Simulation summary

near-interface oxygen vacancy in a-La2O3/a-SiO2, 2.4 Å into the amorphous La2O3 from interface 1, total charge 0, reaction: the O vacancy + H2 → 2 H on its cations / HISS (remark: one path at one site in one model; the start was held apart, and is no minimum; a doubtful saddle; no saddle lies above both ends; a lower spin state wasn't relaxed; not checked against measurements) / energy barrier from the initial state to the transition state: 0.00 eV
an O vacancy near the interface of HfSiO4 on Si(001), 0.9 Å into the amorphous HfSiO4 from interface 1, the upper (001) face of Si against HfSiO4, total charge +1, reaction: among the atoms of Si-H-Si, a step that breaks Si-H and forms Si-Si, O-Hf and O-H / HSE06 (remark: one path at one site in one model; a more direct path may be much lower; not checked against measurements) / energy barrier from the initial state to the transition state: 1.42 eV / reverse reaction barrier: 1.61 eV
N3≡Ga• dangling bond near the SiO2/GaN polar-face interfaces, 0.7 Å into the GaN from interface 1, the Ga face, (0001), of GaN against SiO2, total charge 0, reaction: among the atoms of Ga-H + H2O, a step that breaks Ga-H and O-H and forms Ga-O, Ga-H and H-H / HISS (remark: one path at one site in one model; a more direct path may be much lower; not checked against measurements) / energy barrier from the initial state to the transition state: 1.11 eV / reverse reaction barrier: 0.02 eV
SiO2 layer on Si0.75Ge0.25(001) strained to match silicon in-plane, Si dangling bond (backed by two Si and one Ge, a centre of the Pb family) near the interface, 0.9 Å into the Si0.75Ge0.25 from interface 1, total charge +1, reaction: Si-H → H in one of that atom's back bonds / HSE06 (remark: one path at one site in one model; a carrier stays in the bands, so the reacting atoms have another charge; this method missed its lab check) / energy barrier from the initial state to the transition state: 1.69 eV / reverse reaction barrier: 0.06 eV / ΔE_rxn: 1.63 eV
normal Si-Si bond in the near-interface region of SiO2 on (001)-oriented Si (model 2), 1.9 Å into the Si from interface 1, total charge 0, reaction: Si-Si + NH3 → Si-NH2 + H-Si / HSE06 (remark: one path at one site in one model; an end point may not be fully relaxed; more than one step, with one saddle converged; the path dips below its start; not checked against measurements) / energy barrier from the initial state to the transition state: 1.88 eV
V_O near the interface of HfO2/SiO2 on Si0.75Ge0.25(001) pseudomorphically strained to Si, 0.7 Å into the amorphous SiO2 from interface 1, the upper (001) face of Si0.75Ge0.25 against SiO2, total charge 0, reaction: Si-Si + HF → Si-F + H-Si / r2SCAN (remark: one path at one site in one model; not checked against measurements) / energy barrier from the initial state to the transition state: 1.11 eV
O vacancy near the interface of monoclinic HfO2 with its (001) face on amorphous SiO2, 0.5 Å into the monoclinic HfO2 from interface 2, total charge 0, reaction: the O vacancy + H2 → 2 H on its cations / HISS (remark: one path at one site in one model; the start is hardly a minimum; not checked against measurements) / energy barrier from the initial state to the transition state: 0.04 eV / ΔE_rxn: -2.55 eV
Si dangling bond with two Si and one O back bonds near the Si(001)/HfO2 interface, 0.4 Å into the Si from interface 1, the upper (001) face of Si against HfO2, total charge 0, reaction: Si-H → bare Si + H in a nearby bond / r2SCAN (remark: one path at one site in one model; the same calculation in HSE06 missed its lab check) / energy barrier from the initial state to the transition state: 2.73 eV
an O vacancy near the interface of amorphous SiO2 on β-Ga2O3(-201), 2.9 Å into the β-Ga2O3 from interface 1, total charge +1, reaction: H in the O vacancy → the vacancy + H on a nearby anion / r2SCAN (remark: one path at one site in one model; not checked against measurements) / energy barrier from the initial state to the transition state: 2.19 eV / reverse reaction barrier: 1.42 eV / ΔE_rxn: 0.77 eV
V_O centre in the near-interface region of the SiO2/4H-SiC(11-20) system, 1.2 Å into the amorphous SiO2 from interface 1, total charge 0, reaction: Si-Si + H2 → Si-H + H-Si / HISS (remark: one path at one site in one model; not checked against measurements) / energy barrier from the initial state to the transition state: 1.75 eV / reverse reaction barrier: 2.41 eV / ΔE_rxn: -0.66 eV
unsaturated Ga bond with As_2O back-bonds near the interface of Al2O3 on cation-terminated In0.5Ga0.5As(001), 0.5 Å into the In0.5Ga0.5As from interface 1, the upper cation-terminated (001) face of In0.5Ga0.5As against Al2O3, total charge 0, reaction: Ga-H + H2O → Ga-OH + H2 / r²SCAN+rVV10 (remark: one path at one site in one model; not checked against measurements) / energy barrier from the initial state to the transition state: 1.18 eV